DFT results

compound & system & functional & remark & molecular adsorption energy (negative if bound) [eV] \\
\hline
(0001)-oriented wurtzite ZnO with a hydroxyl-terminated surface carrying 5.6 bridged OH groups/nm² & HfCl4 adsorbed, 1.08 nm² cell & r2SCAN+rVV10 & not checked against measurements; includes a rearrangement of the surface; the polar slab has an unscreened field & -3.83 \\
amorphous SiO2 with 4.1 OH per nm² & tetrakis(tert-butoxo)hafnium adsorbed on a full inhibitor layer of butylphosphonic acid (bound by BuPO3H2 + OH* → PC4H10O3* + H2O; 3.4 per nm²), 1.45 nm² cell & ωB97M-V//r2SCAN+rVV10 & not checked against measurements; crowded by its periodic images; one patch of a glass that a learned potential made; the slab has a lower form & -1.18 \\
Ru(0001) (clean surface) & tetrakis(ethylmethylamido)hafnium adsorbed on a full inhibitor layer of trimethoxy(propyl)silane (bound by Si(nPr)(OMe)3 → SiC6H15O3* + ½ H2; 1.9 per nm²), less one molecule per cell,, 1.57 nm² cell & rev-vdW-DF2//r2SCAN+rVV10 & not checked against measurements; the inhibitors move aside, over an unknown barrier & -1.56 \\
W(110) (clean surface) & Mo(CO)6 adsorbed on a full inhibitor layer of iodoethane (bound by EtI → C2H4* + I* + ½ H2; 2.7 per nm²), less one molecule per cell,, 1.48 nm² cell & rev-vdW-DF2//r2SCAN+rVV10 & not checked against measurements; the reference layer relaxed to a lower form & -0.49 \\
Cu(111) (clean surface) & RuO4 adsorbed on a full inhibitor layer of 3-hexyne (bound by hexyne → C6H9* + ½ H2; 2.7 per nm²), 1.48 nm² cell & optB88-vdW//r2SCAN+rVV10 & not checked against measurements; the inhibitors move aside, over an unknown barrier & -2.81 \\
Mo(110) (clean surface) & HfCl4 adsorbed on a full inhibitor layer of butanethiol (bound by BuSH → C4H9S* + ½ H2; 5.9 per nm²), less one molecule per cell,, 1.54 nm² cell & rev-vdW-DF2//r2SCAN+rVV10 & not checked against measurements; it binds more strongly between the inhibitors; the adsorbed precursor has a lower state, perhaps behind a barrier & -0.39 \\
model native oxide of Cu: Cu2O(100), bridging OH coverage 5.6 per nm² & WF6 adsorbed, 1.43 nm² cell & HSE06-D3(BJ)//r2SCAN+rVV10 & not checked against measurements & -0.69 \\
amorphous HfO2 surface bearing 6.7 OH groups per nm² & tetrakis(dimethylamido)hafnium adsorbed on a full inhibitor layer of butylamine (bound by BuNH2 + OH* → C4H10N* + H2O; 4.2 per nm²), less one molecule per cell,, 1.19 nm² cell & rev-vdW-DF2//r2SCAN+rVV10 & not checked against measurements; one patch of a glass that a learned potential made; the adsorbed precursor has a lower state, perhaps behind a barrier & -0.76 \\